Q: What does r²SCAN, for the best-conducting or the mean polarisation give for LiPd2Sn (space group Fm-3m) (remark: above a zero of ε1 at 2.94 eV that is too damped to count)?
A: The lowest plasmon energy ħω_p (highest-conductivity or averaged polarization) is 12.51 eV.